## Nb$_4$AlC$_2$ [Cmcm], dilute F solute
r2SCAN meta-GGA results
heat of solution of fluorine on the carbon sublattice: -1.24 eV
ΔH$_{sol}$(F on C site) at saturation: 3.71 eV
volume change per F atom substituting for C: 3.2 Å³

## Ti$_5$Si$_2$C$_3$ [R$\bar{3}$m], dilute F solute
r2SCAN meta-GGA results
heat of solution of fluorine on the carbon sublattice: -2.56 eV
ΔH$_{sol}$(F on C site) at saturation: 2.00 eV
volume change per F atom substituting for C: 0.7 Å³